{"compound": "ZrSiO4", "space_group": "I41/amd", "system": "interstitial Mg", "method": "hybrid DFT (HSE06)", "remark": "the carriers may be the host's own; a lower state may be missing; a charge may not be stable; the host's gap may be too narrow; this method missed its lab check", "transition level above valence band (+2/+1) [eV]": 5.25, "transition level below conduction band (+2/+1) [eV]": 1.21, "transition level above valence band (+1/0) [eV]": 5.37, "transition level below conduction band (+1/0) [eV]": 1.09}
{"compound": "wurtzite CdS", "space_group": "P63mc", "system": "Rh on Cd's site", "method": "r²SCAN+rVV10", "remark": "the spin is unsure", "unpaired electrons (charge +2)": 1, "unpaired electrons (charge +1)": 2, "unpaired electrons (charge 0)": 3, "local moment on the Rh atom (charge +2, in its PAW sphere) [μB]": 0.56, "local moment on the Rh atom (charge +1, in its PAW sphere) [μB]": 1.21, "local moment on the Rh atom (charge 0, in its PAW sphere) [μB]": 1.92}
{"compound": "gas-phase dissociative electron attachment e⁻ + SiCl3(iPr-amd) → SiCl2(iPr-amd)⁻ (rearranged) + Cl", "system": "iPr-amd: N,N'-diisopropylacetamidinato", "method": "ωB97M-V//ωB97X-D3(BJ)", "remark": "not checked against measurements", "thermochemical threshold energy at 0 K [eV]": 2.41}
{"compound": "Nb in place of one Cu atom 5.4 Å below the Cu(100) surface", "method": "rev-vdW-DF2", "height of Nb above the clean surface's top atoms [Å]": -5.29, "displacement of Nb from the lattice site [Å]": 0.06, "distance from Nb to the nearest Cu [Å]": 2.59, "Bader charge of Nb [e]": 0.95, "largest displacement of a host atom [Å]": 0.16}
{"compound": "bare Ag(111) surface", "system": "ordered monolayer of the carboxylic acid C7H5F9O2 (R-COOH → RCOO* + ½ H2, R = 1H,1H,2H,2H-perfluorohexyl), molecular coverage 2.78 nm⁻², 1 per periodic cell", "method": "BEEF-vdW on rev-vdW-DF2 geometries", "remark": "this kind of calculation missed its lab check; such changes were mostly too negative", "change in work function on coating [eV]": 1.37}
{"compound": "single V atom on Se-deficient freestanding monolayer 1T-HfSe2, one Se atom removed from the top surface", "method": "HSE06+rVV10 on r²SCAN+rVV10 geometries", "remark": "the same calculation in r2SCAN+rVV10 missed its lab check", "binding energy (at its deepest site, against the free atom, positive if bound) [eV]": 2.95, "energy relative to an adatom on the pristine sheet (at its deepest site) [eV]": -0.25}
{"compound": "inward O diffusion at Pt(111)", "system": "14.8 at./nm² of adsorbed O (7 per simulation cell), surface-to-subsurface migration of the weakest-bound atom between its most stable sites, final depth up to 2.15 Å, others as surface spectators", "method": "r²SCAN+rVV10 on rescaled rev-vdW-DF2 geometries", "remark": "not checked against measurements; metastable, as a structure with a displaced host atom lies over 1 eV lower; the saddle leads to a state with a displaced host atom; not the effective barrier, as the route passes a lower minimum that would trap the atom", "energy of the saddle point relative to the starting site (without zero-point energy) [eV]": 0.31}
{"compound": "anatase TiO2", "system": "vanadium dopant on a titanium site, net magnetization 1 μB (q = 0), 2 μB (q = -1)", "method": "DFT (r2SCAN)", "mass-weighted displacement ΔQ between the charge states (0/-1) [amu^½ Å]": 1.33, "largest displacement of an atom between the charge states (0/-1) [Å]": 0.09}
{"compound": "a shorted capacitor of polar (Pca21) HfO2 (111) between Ru(0001) electrodes", "system": "6 cation planes thick, hcp Ru strained to fit the film, abrupt single-domain model, polarization counted from cubic fluorite, with 1/2 O added and 1/2 H added for each outermost cation at its top interface, polarized away from the top interface", "method": "RPBE on r²SCAN+rVV10 geometries", "remark": "not checked against measurements", "shift of the top interface's electron barrier from the stoichiometric interface's [eV]": 0.40}
{"compound": "4H-SiC", "space_group": "P63mc", "system": "platinum interstitial, 4H polytype, charge -1, spin 1/2, about C1 symmetry, nucleus: C with 3 Si at 1.79 to 1.91 Å and 1 Pt at 2.02 Å, 2.39 Å from the atom with the most spin", "method": "PBEsol on HSE06 geometries", "isotropic ¹³C hyperfine coupling a [MHz]": 20.9, "axial ¹³C hyperfine coupling b (A∥ = a + 2b) [MHz]": 8.01, "net spin on the atom (in its Voronoi cell) [electrons]": 0.083}
{"compound": "Zn ad-cluster of 2 atoms on Al(111)", "system": "adsorption only, no surface reaction", "method": "r²SCAN+rVV10", "remark": "this method missed its lab check", "energy of the heaped or upright form less the flat-lying form [eV]": 0.74}
{"compound": "Tb-substituted polar orthorhombic Hf0.5Zr0.5O2 with Tb on 18.8% of cation sites and 4.69% of the O sites vacant to compensate it", "system": "at zero stress, single quasirandom Hf13Zr13Tb6O61 supercell without domain walls, tensor axes: 1 long axis, 3 along P (P = 0 in fluorite)", "method": "r²SCAN+rVV10", "remark": "not checked against measurements; the polar phase is strongly distorted; a more distorted form of the stress-free polar phase is lower", "elastic constant C11 [GPa]": 314, "elastic constant C22 [GPa]": 379, "elastic constant C33 [GPa]": 364, "elastic constant C23 [GPa]": 134, "elastic constant C13 [GPa]": 103, "elastic constant C12 [GPa]": 135}
{"compound": "β-Ga2O3", "space_group": "C2/m", "system": "Be on Ga's site next to C on O's site, charge 0, spin 1/2, on the Ga site with 4 O at a mean 1.84 Å and the O site with 3 Ga at a mean 1.87 Å, about C1 symmetry, nucleus: Ga with 4 O at 1.81 to 2.01 Å, 2.83 Å from the atom with the most spin", "method": "hybrid DFT (HSE06)", "remark": "this charge is never the stable one; the isotropic part lacks core polarization", "isotropic ⁶⁹Ga hyperfine coupling a [MHz]": 88.8, "axial ⁶⁹Ga hyperfine coupling b (A∥ = a + 2b) [MHz]": 6.04}
{"compound": "reaction Ir(hfac)(CO)2* → Ir(CO)2* + hfac* on Ir(211) precovered with 7.7 CO per nm²", "system": "1.82 nm² cell, hfac: hexafluoroacetylacetonate", "method": "r²SCAN+rVV10//rev-vdW-DF2", "remark": "the same calculation in rev-vdW-DF2 missed its lab check on clean surfaces' barriers; it may split as it lands; only an estimate, as no saddle converged", "activation barrier from the adsorbed reactant [eV]": 0.39}
{"compound": "inward diffusion of N at the Al-terminated RuAl(100) surface", "system": "the most weakly bound atom of an adsorbed layer of 5.6 N atoms/nm² (4 per cell), with the others left on the surface, from its most stable site on the surface to that up to 2.15 Å deep", "method": "rev-vdW-DF2 + harmonic transition-state theory", "remark": "not checked against measurements; the saddle leads to a state with another adatom moved", "log10 of the rate constant in s⁻¹ (200 °C)": -4.5, "log10 of the rate constant in s⁻¹ (300 °C)": -1.5, "log10 of the rate constant in s⁻¹ (400 °C)": 0.7}
{"compound": "subsurface P interstitial in Si-terminated h-MoSi2(10-11)", "system": "most stable subsurface site at depths of 2.15 to 4.3 Å, 1.4 P per nm²", "method": "rev-vdW-DF2", "remark": "metastable, as a structure with a displaced host atom lies over 1 eV lower", "height of P above the clean surface's top atoms [Å]": -4.53, "distance from P to the nearest Si [Å]": 2.16, "distance from P to the nearest Mo [Å]": 2.49, "Bader charge of P [e]": -1.90}
{"compound": "added helium atom in amorphous WN", "system": "in one cell, at the highest saddle of the easiest endless path, with nearby atoms W 1.90, W 2.03, N 2.11, N 2.17 Å away, without zero-point energy", "method": "PBEsol on rescaled r²SCAN geometries", "remark": "not checked against measurements; for H in metallic glasses such barriers are mostly above the measured ones; a learned potential made the glass", "activation energy of permeation (per atom, from He gas) [eV]": 4.44, "activation energy of diffusion [eV]": 3.65}
{"compound": "inward nitrogen diffusion at ScSi(010) (Sc-terminated)", "system": "lattice parameters c < a < b, N coverage 1.7 nm⁻², from the lowest-energy surface site to the lowest-energy site no deeper than 2.15 Å", "method": "r²SCAN+rVV10 on rescaled rev-vdW-DF2 geometries", "remark": "not checked against measurements; run without spin, though it may be magnetic", "overall barrier (without zero-point energy) [eV]": 1.67}
{"compound": "amorphous Ga-Zn-O with Ga:Zn = 5:1", "system": "O atom (bonded to 4 Ga; to 3 Ga without the defect; 3.36 Å from the defect) at interstitial H (charge -1; as a hydroxyl; nearest metals Zn at 2.2 Å, Ga at 2.6 Å, Ga at 2.7 Å, Ga at 2.8 Å and Ga at 2.9 Å)", "method": "LAK on r²SCAN geometries", "remark": "such values missed their lab check; a learned potential made the glass; metals trap two of the electrons; includes a lasting rearrangement of the glass", "quadrupole coupling C_Q of ¹⁷O [MHz]": -2.93}
{"compound": "gaseous MoH(CO)3", "system": "name: tricarbonylhydridomolybdenum", "method": "G0W0@ωB97X-D3(BJ)//ωB97X-D3(BJ)", "remark": "not checked against measurements", "binding energy of occupied level 7 (counted from the highest, with levels of like energy grouped) [eV]": 15.2, "binding energy of occupied level 8 (counted from the highest, with levels of like energy grouped) [eV]": 15.4, "binding energy of occupied level 9 (counted from the highest, with levels of like energy grouped) [eV]": 15.7, "binding energy of occupied level 10 (counted from the highest, with levels of like energy grouped) [eV]": 16.1, "binding energy of occupied level 11 (counted from the highest, with levels of like energy grouped) [eV]": 18.5, "binding energy of occupied level 12 (counted from the highest, with levels of like energy grouped) [eV]": 18.9}
{"compound": "gaseous InMe(AsH3)", "system": "name: (arsine)(methyl)indium", "method": "G0W0@ωB97X-D3(BJ)//ωB97X-D3(BJ)", "binding energy of occupied level 1 (counted from the highest, with levels of like energy grouped) [eV]": 7.2}
{"compound": "clean Ru(0001) surface", "system": "loss peak (mostly the symmetric C-H stretch of CH3 bonded to O) in the infrared difference spectrum (after less before, reacting groups only, field normal to the surface, 20 cm-1 line width) of the step OMe* → H2C=O* + H* (earlier: OMe is adsorbed alone), computational cell 1.0 nm² in area", "method": "r²SCAN+rVV10", "remark": "such values missed their lab check in r2SCAN+rVV10; the product may have lower forms", "harmonic wavenumber [cm-1]": 3000}
{"compound": "HfZrO4", "space_group": "Pc", "system": "carbon dopant on an oxygen site neighboring an yttrium dopant on a zirconium site, orthorhombic (polar), (001) planes occupied alternately by Hf and Zr, defect charge +2, O site with CN = 4, C1 local symmetry", "method": "PBEsol at r²SCAN's lattice", "mean distance from C to 2 O neighbours (for the defect's C) [Å]": 1.388}
{"compound": "diamond cubic Si", "space_group": "Fd-3m", "system": "calcium interstitial, charge 0, spin 1, about C3v symmetry, nucleus: Si with 4 Si at 2.35 to 2.36 Å, 5.97 Å from the atom with the most spin, mean of 6 alike", "method": "hybrid DFT (HSE06)", "remark": "probably depends on the cell's size; the isotropic part lacks core polarization", "isotropic ²⁹Si hyperfine coupling a [MHz]": -10.4, "axial ²⁹Si hyperfine coupling b (A∥ = a + 2b) [MHz]": -0.20}
{"compound": "the reaction TaBr5* + H* → TaBr4* + HBr* on Al-terminated Al3Ta(110) precovered with 17.2 H per nm²", "system": "1.4 nm² cell", "method": "harmonic transition-state theory on rev-vdW-DF2", "remark": "this method missed its lab check on clean surfaces' barriers; the surface itself rearranges; the layer rearranges into a higher form than its reference, and a lower one may exist; it may split as it lands; the barrier may be too high, as the path starts above the reactants' lowest state; close to its periodic image, so may depend on the cell's size; the search may have missed a lower arrangement of the layer; may include a further rebuilding of the surface; the path's real top is probably higher; only an estimate, as no saddle converged; may be too fast, as any rise to the separated fragments isn't counted", "log10 of the forward rate constant in s⁻¹ (200 °C, per site at unit coverages)": -23.3, "log10 of the forward rate constant in s⁻¹ (300 °C, per site at unit coverages)": -16.9, "log10 of the forward rate constant in s⁻¹ (400 °C, per site at unit coverages)": -12.4}
{"compound": "the reaction Co(iPr-amd)2(g) + Si2H6(g) → CoSi2(s) + 2 HiPr-amd(g) + 2 H2(g)", "system": "HiPr-amd: N,N'-diisopropylacetamidine, iPr-amd: N,N'-diisopropylacetamidinate", "method": "rev-vdW-DF2", "remark": "this method missed its lab check, putting depositions too far uphill", "electronic reaction energy [eV]": -3.78, "reaction free energy with each gas at 1 bar (200 °C) [eV]": -4.89, "reaction free energy with each gas at 1 bar (300 °C) [eV]": -5.14, "reaction free energy with each gas at 1 bar (400 °C) [eV]": -5.39}
{"compound": "α-quartz SiO2(10-10) with 7.6 vicinal silanols per nm²", "system": "etch step (*O)2SiF2 + HF(g) + NH3(g) → (*O)SiF3 + *OH + NH3(g) (HF breaking the Si-O back bond, with NH3 as the proton's relay; once the site has reacted with 1 HF), simulation box with 1.31 nm² in-plane area", "method": "HSE06-D3(BJ)//r²SCAN+rVV10 with a CCSD(T) cluster correction", "remark": "not checked against measurements; a better way to the gas may need less", "desorption energy of the gaseous product [eV]": 0.49}
{"compound": "wurtzite AlN", "system": "tungsten dopant on an aluminum site, q = +2, 1 unpaired spin, defect density 1e20 cm⁻³, without phonon-carrier scattering", "method": "PBEsol (partly with r²SCAN force constants) + T-matrix and Boltzmann transport", "remark": "the same calculation in r2SCAN missed its lab check on dopants that give free carriers; the defect's scattering is probably a little low; leaves out scattering by the defect's spin or reorientation; from a small supercell, whose images affect the defect strongly; the force constants are rough; sensitive to a small gap between the defect's levels", "mean phonon-defect scattering rate from the force-constant change alone (2 THz) [ns⁻¹]": 1.4, "mean phonon-defect scattering rate from the force-constant change alone (3 THz) [ns⁻¹]": 9.3, "mean phonon-defect scattering rate from the force-constant change alone (4 THz) [ns⁻¹]": 56, "mean phonon-defect scattering rate from the force-constant change alone (6 THz) [ns⁻¹]": 100, "mean phonon-defect scattering rate from the force-constant change alone (8 THz) [ns⁻¹]": 94, "mean phonon-defect scattering rate from the force-constant change alone (12 THz) [ns⁻¹]": 110}
{"compound": "amorphous In-Ga-Zn oxide (In:Ga:Zn = 1:2:1)", "system": "O atom (bonded to 2 Ga and 1 Zn; 3.07 Å from the defect) at interstitial H (charge -1; as a hydroxyl; nearest metals Ga at 2.4 Å, Ga at 2.5 Å, In at 3.1 Å, Ga at 3.3 Å and Ga at 3.3 Å)", "method": "DFT (r2SCAN)", "remark": "not checked against measurements; a learned potential made the glass; metals trap two of the electrons, and in HSE06 such forms are almost never as stable as charge +1; includes a lasting rearrangement of the glass; without the cell's charged background, about 0.2 eV higher per unit of positive charge; with the core hole its sign may differ", "initial-state O 1s binding-energy shift (relative to its element's mean in the defect-free film) [eV]": -0.42, "initial-state O 1s binding-energy shift (relative to the same atom without the defect) [eV]": 0.05}
{"compound": "amorphous In-Zn-O with In:Zn = 5:1", "system": "O atom (bonded to 3 In; 3.83 Å from the defect) at an O vacancy holding two H (charge 0; as two H on metals; the missing O was bonded to 2 In and 1 Zn; nearest metals Zn at 1.9 Å, In at 2.2 Å, In at 2.4 Å, Zn at 3.2 Å and In at 3.4 Å)", "method": "HSE06 on r²SCAN geometries", "remark": "such values missed their lab check; a learned potential made the glass; the structure isn't a minimum in HSE06", "quadrupole coupling C_Q of ¹⁷O [MHz]": 5.25}
{"compound": "baddeleyite-type HfO2", "system": "niobium dopant on a hafnium site neighboring a sulfur dopant on an oxygen site, charge -1, spin 1, on the O site with 3 Hf at a mean 2.08 Å, about C1 symmetry, nucleus: O with 3 Hf at 2.12 to 2.23 Å and 1 Nb at 2.17 Å, 2.17 Å from the atom with the most spin", "method": "r²SCAN on HSE06 geometries", "remark": "in a test radical the isotropic part was over 25% off the all-electron value", "isotropic ¹⁷O hyperfine coupling a [MHz]": -3.48, "axial ¹⁷O hyperfine coupling b (A∥ = a + 2b) [MHz]": -2.26}
{"compound": "Ni2Al3", "space_group": "P-3m1", "system": "freestanding 2.84-nm-thick (10-10)-oriented thin film, conduction along [1-210] at 300 K, 25 layers of atoms, each face ending in aluminum", "method": "PBEsol on rescaled r²SCAN geometries", "remark": "not checked against measurements", "ballistic conductance per width (Fermi level shifted by -0.2 eV) [G₀/nm]": 20.5, "ballistic conductance per width (Fermi level shifted by -0.1 eV) [G₀/nm]": 19.2, "ballistic conductance per width (Fermi level shifted by +0.1 eV) [G₀/nm]": 20.1, "ballistic conductance per width (Fermi level shifted by +0.2 eV) [G₀/nm]": 20.7}